Si(100)-(2×1), with one F on each dimer atom, etch step F2(g) → F (on a further Si and a further Si) + F (on the site's own Si), with the surface's Si-Si parted (the first reaction of F2 near the Si-Si dimer bond of (*Si)2(*SiF)SiF; biaxially strained by +2%), 1.23 nm² cell by r²SCAN+rVV10 → change in the slab's outward dipole per simulation cell from the unreacted surface to the products before desorption -0.02 e Å